DFT results

Within RPBE-D3(0) on r2SCAN+rVV10 geometries, one C atom on free-standing monolayer 1H-WS2 with one S vacancy in the upper face (remark: barely checked against measurements) is found to have an energy relative to an adatom on the pristine sheet (at its deepest site) of -4.94 eV.